Simulation summary

[r²SCAN] orthorhombic Be₂C₃ (Pnnm, No. 58): energy of formation = 0.2 eV per atom